{"compound": "Sc2MgMnC", "space_group": "P4/mmm", "method": "DFT-r2SCAN", "mean interband ε2 from 800 to 2500 nm": 20}
{"compound": "Sn2Mg2Ca", "space_group": "I4/mmm", "method": "DFT-r2SCAN", "mean interband ε2 from 800 to 2500 nm": 9.9}
{"compound": "Al4Pd2YBa", "space_group": "Amm2", "method": "DFT-r2SCAN", "mean interband ε2 from 800 to 2500 nm": 32}
{"compound": "ScZr2", "space_group": "C2/m", "method": "DFT-r2SCAN", "mean interband ε2 from 800 to 2500 nm": 42}
{"compound": "SnPd12Mg3", "space_group": "P4/mmm", "method": "DFT-r2SCAN", "mean interband ε2 from 800 to 2500 nm": 47}
{"compound": "Ti6CP2", "space_group": "C2/m", "method": "DFT-r2SCAN", "mean interband ε2 from 800 to 2500 nm": 29}
{"compound": "SnNb4GeB2", "space_group": "P-6m2", "method": "DFT-r2SCAN", "mean interband ε2 from 800 to 2500 nm": 31}
{"compound": "CuHf6P2", "space_group": "P-62m", "method": "DFT-r2SCAN", "mean interband ε2 from 800 to 2500 nm": 25}
{"compound": "Mo3B2", "space_group": "P4/mbm", "method": "DFT-r2SCAN", "mean interband ε2 from 800 to 2500 nm": 61}
{"compound": "Al3Ga2PtSc3", "space_group": "P-62m", "method": "DFT-r2SCAN", "mean interband ε2 from 800 to 2500 nm": 28}
{"compound": "Pt6ScSb", "space_group": "P4/mmm", "method": "DFT-r2SCAN", "mean interband ε2 from 800 to 2500 nm": 32}
{"compound": "Al9Ir2Ca", "space_group": "P6/mmm", "method": "DFT-r2SCAN", "mean interband ε2 from 800 to 2500 nm": 15}
{"compound": "ZnPd2Ni", "space_group": "I4/mmm", "method": "DFT-r2SCAN", "mean interband ε2 from 800 to 2500 nm": 28}
{"compound": "Nb6ZnTe8", "space_group": "P-3", "method": "DFT-r2SCAN", "mean interband ε2 from 800 to 2500 nm": 10}
{"compound": "SnPdRhSrSb", "space_group": "P4/nmm", "method": "DFT-r2SCAN", "mean interband ε2 from 800 to 2500 nm": 24}
{"compound": "AlCaSi", "space_group": "I4_1md", "method": "DFT-r2SCAN", "mean interband ε2 from 800 to 2500 nm": 12}
{"compound": "CuZrGe2", "space_group": "P4/nmm", "method": "DFT-r2SCAN", "mean interband ε2 from 800 to 2500 nm": 28}
{"compound": "Zn2Rh4ZrSi", "space_group": "P4/mmm", "method": "DFT-r2SCAN", "mean interband ε2 from 800 to 2500 nm": 30}
{"compound": "RuScY2", "space_group": "Imm2", "method": "DFT-r2SCAN", "mean interband ε2 from 800 to 2500 nm": 31}
{"compound": "CaPt3B", "space_group": "P-6m2", "method": "DFT-r2SCAN", "mean interband ε2 from 800 to 2500 nm": 33}
{"compound": "Au3Pt3Te8", "space_group": "R-3m", "method": "r2SCAN+rVV10", "mean interband ε2 from 800 to 2500 nm": 28}
{"compound": "Ga4CoSm", "space_group": "Cmcm", "method": "DFT-r2SCAN", "mean interband ε2 from 800 to 2500 nm": 40}
{"compound": "SnTiAu2", "space_group": "P4/mmm", "method": "DFT-r2SCAN", "mean interband ε2 from 800 to 2500 nm": 48}
{"compound": "Au4AgCu", "space_group": "C2/m", "method": "DFT-r2SCAN", "mean interband ε2 from 800 to 2500 nm": 16}